Computed values

According to r2SCAN on HSE06 geometries, a vacancy of In in bixbyite In2O3 (Ia-3) (charge 0, spin 1/2, on the In site with 6 O at a mean 2.19 Å, about C2 symmetry, nucleus: In with 5 O at 2.09 to 2.19 Å, 2.51 Å from the atom with the most spin, mean of 2 alike) has an indium-115 quadrupole coupling constant eQV_zz/h of 278 MHz and a spin-up minus spin-down electron count in the atom's Voronoi cell of -0.001 electrons. At the HSE06 level, K diffusing interstitially in m-HfO2 (path: the lowest for long-range travel along one line, charge +1) (remark: a rival form or path lies close; not checked against measurements) shows a volume of migration, defined as +∂E_m/∂p of 8.4 Å³, a dE_m/dε for in-plane biaxial strain, (001) plane (ε > 0 in tension) of -118 meV/% and a strain derivative of the migration barrier for uniaxial stress along [100] (tensile strain positive) of -83 meV/%. According to r2SCAN+rVV10, monoclinic (P21/c) Hf0.5Zr0.5O2 with Y on 3.12% of the cation sites, Gd on 3.12% of the cation sites and compensating vacancies on 1.56% of the O sites (stress-free, one quasi-random Hf15Zr15YGdO63 cell) has a mean static relative permittivity at constant strain of 18.2, a lowest principal static κ at fixed strain of 15.4, an intermediate principal value of the clamped static dielectric tensor of 18.8 and an ε_max^S (static, largest principal value) of 20.3. At the ωB97M-V/C-PCM//B3LYP-D4 level, the aqueous Si(CH3)(NH2)2-NHSiH3 + F⁻ reaction (Si–N cleavage, SiCN cluster model) (associative pathway, 3 additional explicit waters, etchant concentration 1 mol/L) (remark: this method missed its lab check; in ωB97M-V/SMD it lies below a neighboring minimum, so is no barrier from that side) shows a free energy at 25 °C of the third activated complex (cleavage of the Si-N bond) with the separated reactants taken as zero of 79.9 kJ/mol. According to rev-vdW-DF2//r2SCAN+rVV10, the reaction [C5H7O2]* + Ru(tmm)(CO)3 → [C5H7O2]Ru(tmm)(CO)2* + CO (Ru(tmm)(CO)3 = tricarbonyl(trimethylenemethane)ruthenium) at a full inhibitor layer of acetylacetone (enol) (bound by Hacac → C5H7O2* + ½ H2; 2.5 per nm²), less one molecule per cell, on Ru (0001), bare (slab cell with a surface area of 1.57 nm²) (remark: not checked against measurements; other bonds change too) has a ΔE_rxn (separated reactants → adsorbed products) of -0.42 eV and a ΔE, separated reactants → separated products of 0.10 eV. At the rev-vdW-DF2 level, an adlayer of CN on N-terminated ε-TaN(10-11) (1.12 nm² cell) shows a Φ at 10.7 adsorbates per nm² of 7.70 eV and a mean Bader charge per adsorbate at 10.7 per nm² of -0.46 e. At the r2SCAN-D4/SMD//B3LYP-D4 level, the aqueous-phase oxidation of In(OH)2(H2O)-PH2 (a model cluster for InP) with H2O2 at the In-P bond (multistep oxidation in 1 M etchant with 3 extra explicit solvent waters) (remark: this method missed its lab check; includes the metal's uptake of water; the metal may hold too few waters) shows a relative Gibbs energy of TS4 (In-O bond forming, 25 °C, separated reactants = 0) of -319.1 kJ/mol, a Gibbs energy of the fourth intermediate relative to the separated reactants (with the bond whole and a new group other than water on the metal after the oxidant has split, 25 °C) of -341.9 kJ/mol, a Gibbs free energy of the fifth transition state (2 H transfers) relative to the separated reactants at 25 °C of -312.7 kJ/mol, a Gibbs energy of the fifth intermediate relative to the separated reactants (with the bond whole and a new group other than water on the metal after the oxidant has split, 25 °C) of -312.1 kJ/mol, a Gibbs free energy of TS6 (In-P bond cleavage) relative to the separated reactants at 25 °C of -277.4 kJ/mol and a Gibbs free energy of the product complex relative to the separated reactants at 25 °C of -353.1 kJ/mol. According to ωB97M-V/SMD//B3LYP-D4 with 12 explicit outer waters, the aqueous equilibrium [Sr(H2O)9]²⁺ + C2H4O7P2⁴⁻ ⇌ [Sr(C2H4O7P2)(H2O)5]²⁻ + 4 H2O (ligand, in any protonation state: 1-hydroxyethane-1,1-diphosphonate) (remark: this method missed its lab check; the method's mean absolute error on like measurements is 1.8 log units) has a log10 of the stability constant at 25 °C of 9.3 and a standard Gibbs free energy of reaction at 25 °C of -53.3 kJ/mol. At the RPBE + dilute-defect thermodynamics level, Al3Ta (I4/mmm) (D0_22 structure, 0.2 at.% excess Al) (remark: the same calculation in r2SCAN missed its lab check on diffusion in compounds) shows an effective diffusion activation energy, Al vacancy mechanism, c direction, 300 °C, including vacancy formation and migration of 2.94 eV, an apparent c-axis diffusion activation energy at 300 °C, Al antisite–vacancy complex mechanism, formation plus migration of 5.56 eV, an apparent c-axis diffusion activation energy at 300 °C, Ta antisite–vacancy complex mechanism, formation plus migration of 5.88 eV, an apparent activation energy for diffusion parallel to c by the Al interstitial mechanism at 300 °C, formation and migration energies combined of 5.13 eV and an apparent activation energy for diffusion parallel to c by the Ta interstitial mechanism at 300 °C, formation and migration energies combined of 8.27 eV. At the LDA level, rocksalt MgO ((111) layer biaxially strained by +2%, R-3m space group, pseudocubic axes a, b, c sorted from shortest to longest) (remark: the same calculation in PBEsol on the r2SCAN+rVV10 structure missed its lab check) shows an electronic dielectric constant along a of 3.15, an ε_∞ (E ∥ b) of 3.15 and a high-frequency relative permittivity parallel to the c axis of 3.15. According to transition-state theory on rev-vdW-DF2//r2SCAN+rVV10, the reaction Hf(NMe2)4 → C8H23HfN4* + H* (by C-H scission; Hf(NMe2)4 = tetrakis(dimethylamido)hafnium) at a full inhibitor layer of 3-hexyne (bound by hexyne → C6H9* + ½ H2; 3.4 per nm²), less one molecule per cell, on bare Co(0001) (1.47 nm² cell, gas at 10 Pa) (remark: not checked against measurements; with estimated vibrations) has a k_B T² d ln k/dT for the reaction from the adsorbed state at 250 °C of 0.91 eV, a log10 of the first-order rate constant for reaction of the adsorbed species, in s⁻¹, at 250 °C of 1.2, a log10 k_r (reverse reaction, k_r in s⁻¹) at 250 °C of 8.5 and a log10 of the reaction probability at 250 °C of -12.2. At the r2SCAN-D4//ωB97X-D3(BJ) level, the gas-phase ligand-exchange reaction TaBr5 + SiH2Cl2 → TaBr4Cl + SiH2BrCl (remark: not checked against measurements) shows an activation enthalpy at 298 K relative to the separated reactants on the singlet surface of 66.9 kJ/mol. At the ωB97M-V//ωB97X-D3(BJ) level, gaseous SiCl3(dmp) (name: trichloro(3-dimethylaminopropyl)silane) shows an energy change of the cation on relaxation from the neutral geometry of -0.84 eV. At the HSE06+rVV10 on r2SCAN+rVV10 geometries level, one Mg atom on free-standing monolayer GaS with one S vacancy in the upper face (remark: the same calculation in r2SCAN+rVV10 missed its lab check) shows a transition-state energy relative to the isolated atom, for passage through the sheet of 0.21 eV and a transition-state energy for passing through the sheet, relative to an adatom on the pristine sheet of 0.39 eV. At the r2SCAN with semicore states level, an O atom (bonded to 2 In and 2 Zn at 1.99 to 2.15 Å) in amorphous InGaZnO4 quenched at 3 K/ps (quenched structure 7, no defects) (remark: such values missed their lab check; a learned potential made the glass) shows a ¹⁷O C_Q of 2.63 MHz. According to rev-vdW-DF2, BN on Rh(211) has a net Bader charge of the adsorbate of -0.38 e, a work function change upon adsorption at one adsorbate per 1.07 nm² of 0.19 eV and an upper end of the adsorbate's harmonic vibrational spectrum of 1103 cm^-1. At the ωB97M-V//r2SCAN+rVV10 level, the etch step (*NH)2(*O)SiF + HF(g) + HF(g) → (*NH)(*O)SiF2···*NH2 + HF(g) (HF adding across the Si-N back bond, with a second HF as the proton's relay; NH in place of two of the site's O neighbours) on α-cristobalite SiO2(101) with 4.9 single Si-OH groups per nm² (A = 1.63 nm² per surface cell) (remark: r2SCAN+rVV10 missed its lab check on barriers; a higher saddle may lie on the way; the saddle covers only a later part of the step) shows an activation energy from the adsorbed state of 0.39 eV and a transition-state energy relative to the separated reactants of -0.49 eV. At the HSE06 at r2SCAN's lattice level, a vacant Al site adjacent to substitutional Si on the Al site (Va_Al–Si_Al) in α-Al2O3 (charge -2, C3 symmetry, atom: the defect's Si, with 6 O as neighbours) shows an Einstein wavenumber ν̃_E in the stiffest direction with the remaining atoms held fixed of 533 cm^-1. At the B2GP-PLYP-D3(BJ)//ωB97X-D3(BJ) level, the gas-phase dissociative electron attachment e⁻ + W(iPr)Cl5 → WCl5 + iPr⁻ (remark: not checked against measurements) shows a thermodynamic threshold (T = 0 K) of 1.38 eV. At the r2SCAN level, C on O's site next to N on O's site in β-Ga2O3 (C2/m) (charge +3, at a 3-fold site of O, C1 symmetry, atom: the defect's N, with 1 C and 2 Ga as neighbours) (remark: the structure may be metastable in r2SCAN) shows an on-site force constant along the stiffest axis (all other atoms fixed) of 58.3 eV/Å², a second-largest eigenvalue of the single-atom Hessian (all other atoms frozen) of 21.1 eV/Å² and a smallest eigenvalue of the on-site force-constant matrix with all other atoms held fixed of 8.26 eV/Å². According to r2SCAN+rVV10//rev-vdW-DF2, scission of surface-bound Al(C2H5)2 into surface-bound Al(C2H5) and C2H5 on the Al/Ni termination of NiAl(110) (remark: the same calculation in rev-vdW-DF2 missed its lab check; the saddle has no imaginary mode on a rigid slab) has an activation barrier relative to the adsorbed reactant of 0.35 eV. At the B2GP-PLYP-D3(BJ)//ωB97X-D3(BJ) level, gaseous WF2(NH2) (name: amidodifluorotungsten) (remark: not checked against measurements; spin-contaminated) shows a vertical detachment energy of the anion of 0.92 eV. According to r2SCAN, Si at the coincidence interface of Ru(0001) with β-Si3N4(0001) (area per solute 1.58 nm², supercell with 25:3 surface cells, rotation angle 30°, in-plane strains in Si3N4 of 2.6% and 2.6%) (remark: not checked against measurements; an idealized interface, with no sites tried inside the Si3N4; includes a transfer of charge that parted faces wouldn't have) has a surface segregation energy, substitutional solute in bulk Ru to the Si3N4 fracture surface, negative if bound of 0.53 eV. At the RPBE on r2SCAN geometries level, W on Ta's site in amorphous Ta36Si14N50 (mean over sites) (remark: not checked against measurements; a learned potential made the glass; only 1 site gave a value) shows a substitution energy relative to bulk W and bulk Ta of 0.99 eV. According to harmonic transition-state theory on r2SCAN+rVV10//rev-vdW-DF2, the AlH(CH3)2 + RuCl2(CO)3 → AlH(CH3)2Cl + RuCl(CO)3 reaction with all species adsorbed on Al-terminated RuAl(100) (remark: the same calculation in rev-vdW-DF2 missed its lab check on barriers; close to its periodic image, so may depend on the cell's size; only an estimate, as no saddle converged) has a common logarithm of the rate constant of the forward reaction in s⁻¹ per site, at 200 °C and unit coverages of 10.5, a common logarithm of the rate constant of the forward reaction in s⁻¹ per site, at 300 °C and unit coverages of 10.9, a common logarithm of the rate constant of the forward reaction in s⁻¹ per site, at 400 °C and unit coverages of 11.3 and a log10(k_rev/s⁻¹) at 300 °C, per site at unit coverages of 4.9. At the r2SCAN+rVV10 level, a freestanding ZnO thin film with (0001) orientation and 4 cation layers derived from the wurtzite structure (P63mc) (2×2 in-plane cell, positive termination decorated with F⁻ and negative termination with H⁺, 2 of each per 36 Å²) (remark: the same calculation in HSE06 missed its lab check; sensitive to the arrangement of H; the k-mesh can miss a band edge) shows a depth of the bulk valence band maximum below the vacuum level of the positive polar face of 6.83 eV and a bulk-referenced IP on the negative side of the polarization of 4.96 eV. At the harmonic transition-state theory on optB88-vdW//rev-vdW-DF2 level, the reaction SiCH2CHCH2* → CH2CHCH2* + Si* on Si-terminated PtSi(011) (axes b < a < c) (remark: the same calculation in rev-vdW-DF2 missed its lab check on barriers) shows a log10 of the forward rate constant in s⁻¹ at 200 °C of 7.2, a log10 of the forward rate constant in s⁻¹ at 300 °C of 8.3, a log10 of the forward rate constant in s⁻¹ at 400 °C of 9.2 and a log10(k_rev/s⁻¹) at 300 °C, per site at unit coverages of 9.7. At the r2SCAN+rVV10 level, MoF6 adsorbed on Si0.5Ge0.5(100)-(2×1), with one Cl on each dimer atom (coverage 0.82 per nm², intact) (remark: not checked against measurements; the gap nearly closes, so it's sensitive to the cell and method; one random arrangement of the alloy) shows an electronic adsorption energy ΔE_ads, exothermic negative of -0.29 eV. According to r2SCAN, an In atom (bonded to 6 O; to 5 O without the defect; 3.98 Å from the defect) at interstitial H (charge -1; as H on metal; nearest metals In at 1.7 Å, In at 2.2 Å, Zn at 2.3 Å, Zn at 3.4 Å and In at 3.5 Å) in amorphous indium gallium zinc oxide with an atomic ratio of In:Ga:Zn = 10:1:1 (remark: not checked against measurements; a learned potential made the glass; usually not the lowest form at this charge; includes a lasting rearrangement of the glass; without the cell's charged background, about 0.2 eV higher per unit of positive charge; with the core hole its sign may differ) has an In 1s binding energy shift in the initial-state approximation, relative to the In mean in the pristine film of -0.02 eV and an initial-state In 1s core-level shift (CLS) from the same atom's binding energy in the pristine structure of -0.05 eV. At the r2SCAN+rVV10 level, bis(ethylcyclopentadienyl)ruthenium adsorbed on a full inhibitor layer of pyridine (bound by pyridine → C5H4N* + ½ H2; 4.7 per nm²), less one molecule per cell, on W (110), bare (slab cell with a surface area of 1.48 nm²) shows a shortest carbon–hydrogen distance, from the molecule to an inhibitor of 2.55 angstrom, an elevation of the precursor's Ru above the highest non-hydrogen atom of the undisturbed layer of 2.8 angstrom and a net Bader charge on the adsorbed molecule of 0.00 e. At the PBEsol (partly with r2SCAN force constants) + T-matrix and Boltzmann transport level, C on Ga's site in zinc-blende GaSb (F-43m) (charge +1, no free-carrier scattering, 1e20 defects/cm³) (remark: the same calculation in r2SCAN missed its lab check on dopants that give free carriers; the defect's scattering is probably a little low; the host's gap nearly or wholly closes in this functional; sensitive to a small gap between the defect's levels) shows a lattice thermal conductivity κ_L at 300 K for a boundary mean free path of 20 nm of 3.22 W/mK, a lattice thermal conductivity κ_L at 300 K for a boundary mean free path of 100 nm of 6.47 W/mK and a lattice thermal conductivity κ_L at 300 K for a boundary mean free path of 1000 nm of 12.9 W/mK. At the HSE06//r2SCAN+rVV10 level, a rearranged form of amorphous Si3N4 with F and NH, after replacing 5.2 N per nm² by 3 F each (A = 1.16 nm² per surface cell) (remark: a rebuilt layer, which a real surface needn't reach; one patch of a glass that a learned potential made) shows a valence band maximum of the slab's upper half relative to vacuum of -8.73 eV and a lowest unoccupied state in the upper half of the slab, referenced to the vacuum level of -2.61 eV.